Computed values

When the (10-10) face of hcp nickel (No. 194) (6.5 Å film) is calculated with DFT (PBE), the mean NN distance is 2.422 angstrom, the film thickness t from the outermost nuclear positions is 4.754 angstrom and the closest atom–atom distance is 2.408 angstrom. When a sheet of 2H-WTe2 (P63/mmc) (4 layers) is calculated with rev-vdW-DF2, the mean NN distance is 2.734 angstrom, the vertical height h between the lowest and highest atoms is 24.86 angstrom and the average interlayer spacing is 7.077 angstrom.